Computed values

Crystal & Method & Remark & d-band center position of Cu in the first atomic layer, with EF as zero [eV] \\
\hline
two-monolayer pseudomorphic Cu film on Mo(110) & r2SCAN+rVV10 & the added element's arrangement is assumed & -2.27 \\